DFT results

According to PET-OMAD-S (machine-learned potential), Zr2AgAl (P4/mmm) (+1% [110] uniaxial strain) (remark: without LO-TO splitting) has a highest phonon wavenumber at q = 0 (without LO–TO splitting) of 314 cm⁻¹.

According to TASK, Sr3SbBr3 (Pm-3m) has an electron effective mass m* of 0.44 mₑ.

According to DFT-r2SCAN, In2H2I3Br (Fmm2) has an electron effective mass m* of 0.28 mₑ.

At the DFT-PBEsol level, Mg2Cd3S3Se2 (R3m) (+3% (0001) biaxial strain, out-of-plane dimension fixed) shows a strain energy of 16.81 meV/atom and a mean in-plane stress (negative in compression) of 3.358 GPa.